With rev-vdW-DF2, we obtain for Mo(NH2)Br4 bound to the (001) face of β-Mo2N terminated by both molybdenum and nitrogen a shortest bond from adsorbate Mo to surface Mo of 2.93 Å, a shortest bond from adsorbate Br to surface Mo of 2.57 Å, a shortest bond from adsorbate N to surface Mo of 2.12 Å, a longest Mo-Br bond length within the adsorbate of 2.65 Å, a Mo-N bond length within the adsorbate of 2.10 Å and a N-H bond length within the adsorbate of 1.03 Å.
Calculations on F_i in a-In-Ga-Zn-O (In:Ga:Zn = 2:1:3) (at a site where it rests at charge -1 as a fluoride ion, with F bonded to Ga at 2.00 Å, Zn at 2.05 Å, In at 2.37 Å, Fermi level at the conduction band minimum, against ½F2) with HSE06 (remark: a learned potential made the glass; not checked against measurements; one site in one model) yield a formation energy (charge -1) of -2.81 eV.